First-principles data

## Y4Ag2ZnAl (space group R-3m, no. 166), (10-10) surface plane, t_film = 4.4 Å
r²SCAN+SOC results
E_vac − EF: 3.21 eV

## CsAgCdTe2 (space group I-4m2, no. 119), (100) surface plane, t_film = 9.1 Å
r²SCAN results
electron affinity: 2.89 eV

## Ba2SrSb2 (space group P-3m1, no. 164), (10-10) surface plane, t_film = 9.9 Å
r²SCAN results
⟨dNN⟩: 3.358 Å
geometric slab thickness excluding atomic radii: 8.359 Å
minimum interatomic distance: 3.329 Å

## NaSc2BiO6 (space group R3, no. 146), neutral Bi vacancy (V_{Bi}), supercell size: 40 atoms
r²SCAN results
average outward breathing displacement of the defect's nearest neighbours: 0.211 Å
largest host-atom relaxation distance: 0.358 Å

## SrTiP2O8 (space group C2/c, no. 15), Cl-on-O substitution (Cl_{O}) (site 4 of 4), with 6.25% chlorine
r²SCAN+rVV10 results
total magnetization of the cell: 1 μB
largest single-site spin moment (m_max): 0.616 μB

## Ta3Mo2Rh (space group P4/mmm, no. 123), Fe-on-Mo substitution (Fe_{Mo}), 1/8 substitution
r²SCAN results
unit-cell edge length a: 3.208 Å
lattice parameter c: 9.500 Å
average bond length at the dopant site (14 nearest neighbors): 2.936 Å
relative change in volume per atom: -1.093 %

## SrCa2YSe4 (space group P2/m, no. 10), neutral Ca-on-Y antisite (Ca_{Y}), 32-atom host supercell, chemical potentials taken from the elemental phases
rev-vdW-DF2 results
energy of formation: -0.68 eV

## Ge3Si6C (space group R3m), (11-20) surface, 7.5 Å film
optPBE-vdW results
remark: doubtful: the cells may differ in a second way, such as a distortion that only some of them made, so their differences needn't come from the stated change
near-Fermi-level density of states (DOS, window half-width ≈ 0.2 eV): 0.215 states/eV per atom

## Ti4Nb4Mo7Pb (space group Imma, no. 74), long dopant–dopant distance
r²SCAN results
closest separation of the Pb atom pair: 5.535 Å

## NaAlP2Se6 (space group C2, no. 5), atomically thin sheet, 1-layer slab
r²SCAN+rVV10 results
heat of formation: -0.54 eV/atom

## HfGeSe (space group P4/nmm), (100) surface, 14.7 Å film
MACE-MPA-0 (machine-learned potential) results
surface energy γ: 1.16 J m⁻²

## GeI2 (space group P6_3mc, no. 186), atomically thin sheet, 4-layer slab
MS0 results
directionally averaged hole effective mass (harmonic mean): 1.339 m0

## Co6Mg3AlSi2 (space group Immm, no. 71)
r²SCAN+rVV10 results
mean atomic volume: 11.4 Å³/atom

## SrMgCu2Zn2 (space group P-3m1, no. 164), (11-20) surface plane, t_film = 4.3 Å
TM results
remark: doubtful
near-Fermi-level density of states (DOS, window half-width ≈ 0.2 eV): 0.704 states/eV per atom

## YFeCrSi2 (space group I-4m2), (100) surface, 7.7 Å film
TASK results
remark: doubtful
E_vac − EF: 3.90 eV

## Ta2WMo6, (100) film, about 12 Å thick (on the ordered crystal's own axes)
r²SCAN results
near-Fermi-level density of states (DOS, window half-width ≈ 0.2 eV): 0.623 states/eV per atom

## Sc2Cu2Bi (space group P4/mbm, no. 127), neutral Cu vacancy (V_{Cu}), 30-atom host supercell, chemical potentials taken from the elemental phases
PET-OMat-S (machine-learned potential) results
remark: doubtful: it relaxed to a cell whose proportions differ from the given one's by over 8%
energy of formation: 0.57 eV

## CaLa3InSnGe4 (space group Pm)
r²SCAN results
crystal density: 6.242 g/cm3
⟨dNN⟩: 2.866 Å
unit-cell edge length a: 7.626 Å
b: 4.447 Å
lattice parameter c: 7.696 Å
lattice angle β of the conventional cell: 91.49 °

## Cd4HgS2Se3 (space group R3m), (11-20) surface, 4.2 Å film
HSE12 results
VBM depth below vacuum: 6.46 eV

## Y3CoTe (space group P21/m)
GGA-PBEsol results
heat of formation: -0.68 eV/atom

## Ag2Ga2Se3Te (space group C2, no. 5), Sn-on-Ga substitution (Sn_{Ga}), 1/8 substitution
HSE06 results
calculated largest gap near EF: 0.721 eV
calculated occupied-unoccupied gap: 0.000 eV

## LaSe2 (space group C2/m), As substituting for Se (next to 4 La and 1 Se), 1 in 16
r²SCAN+D3(BJ)-ATM results
remark: doubtful: it includes the strain energy of another functional's geometry
substitution energy E_sub: 1.74 eV

## MgCd2STe2 (space group Cm, no. 8), (010) surface plane, t_film = 8.8 Å
HISS+SOC results
calculated Eg^dir: 2.940 eV

## vacancy-ordered double perovskite Rb2TeI6 (space group P4/mnc), neutral Te vacancy, 36-atom cell
HSE06 results
remark: doubtful: the cell, or its vacuum, may be too small for this result
average outward breathing displacement of the defect's nearest neighbours: -0.229 Å
largest host-atom relaxation distance: 1.408 Å